Computed values

crystal; space group; system; functional; remark; result
BaNiSn2; Cmcm; (110) surface, no spin; r2SCAN; -; electron work function 2.7 eV
H3CO–Si(NH)–O–Si–CH3 dimers; -; -; VASP (PBE, initial state); -; "ΔEB(N 1s) -0.37 eV; Si 2p core-level shift of the right atom 0.53 eV"
Fe2TbSi2; I4/mmm, #139; -; r2SCAN; 4f moments left out; "largest atomic magnetic moment 2.61 Bohr magnetons; net magnetization 0.75 T; abs((N_↑ − N_↓)/(N_↑ + N_↓)) at EF 14 %; energy of the lowest non-ferromagnetic order relative to the ferromagnetic state 37 meV per magnetic atom"
Ca3Pb2Bi2O12; R-3; -; r²SCAN+rVV10; -; energy relative to the most stable decomposition products 18 meV per atom
AlMg2TeI5; Cm, #8; -; r²SCAN+rVV10; -; atomic volume 40 A^3/atom
CdNa6S4; P6_3mc, #186; -; PBEsol; -; crystal density 2.54 g/cm^3
WSe2, doped with 10^20.65 cm⁻³ Ta, grown at 500 °C with anion share 0.6; -; -; VASP (PBEsol with hybrid band edges); -; "common logarithm of the number of holes per cubic centimeter 20.65; acceptor level measured from the valence-band edge 0.158 eV; chemical potential excess over saturation 0.215 eV"
FeMnBa2O6; Fm-3m, #225; -; r²SCAN+U; -; "largest atomic magnetic moment 3.78 Bohr magnetons; net magnetization 0.74 T; abs((N_↑ − N_↓)/(N_↑ + N_↓)) at EF 23 %; energy of the lowest non-ferromagnetic order relative to the ferromagnetic state 45 meV per magnetic atom"